## Ga4As3N in Pm-3m
GFN1-xTB (tight binding) results
cell volume per atom: 17.4 Å3/atom

## Cs2Lu2Bi2S in I4/mmm, +0.8% uniaxial strain along [100]
HSE06 hybrid DFT results
mean density of states in a window of roughly ±0.2 eV centred on E<sub>F</sub>: 0.198 states/eV per atom

## MgTaAu<sub>6</sub> in #123
SevenNet-0 (machine-learned potential) results
bulk modulus: 136 GPa

## Ga5N3PAs in R3m
PET-MAD-S 1.6 (machine-learned potential) results
bulk modulus: 120 GPa

## Mn3FePd4 in P2/m, +0.5% biaxial strain in the (001) plane
r2SCAN meta-GGA results
magnetic moment per atom: 2.12 Bohr magnetons per atom

## ScTiPd<sub>6</sub> in #123, ε<sub>biax</sub> = +1% in the (001) plane
r2SCAN meta-GGA results
energy relative to the unstrained structure: 1.476 meV per atom
mean in-plane stress σ<sub>∥</sub> (positive = tensile): 1.793 GPa

## Cu<sub>4</sub>Zn<sub>2</sub>SiGeSe<sub>6</sub>Te<sub>2</sub> in #6
PET-MAD-S 1.6 (machine-learned potential) results
cell volume per atom: 22.8 Å3/atom

## MnB<sub>4</sub> in #58
v2-sregTM results
mean density of states in a window of roughly ±0.2 eV centred on E<sub>F</sub>: 0.134 states/eV per atom
spin polarization P close to the Fermi level: -25.86 %
maximum spin magnetic moment on a single atom: 0.616 μ_B